Computed values

Task: estimate the HISS result for CrB-type zirconium monosilicide.
Answer: theoretical bandgap energy 0.0 eV
When ZrSi (phase not stated) is measured, the band gap is 0 eV (metallic, no gap).

Q: What does SOGGA give for the (100) surface of WRh3 (I4/mmm) (3.8 Å film)?
A: The vacuum work function is 4.8 eV.

Task: estimate the PBEsol+DMFT result for Cl substituting for F in rutile NiF2 (P42/mnm) (1 in 16).
Answer: long-time d-shell moment in the paramagnet (maximum over sites) 1.941 μB and largest equal-time local magnetic moment of any d shell 1.956 μB

Q: What does DFT (PBEsol) give for CuCo5Ni5 (No. 8)?
A: The mean atomic volume is 10 A^3/atom.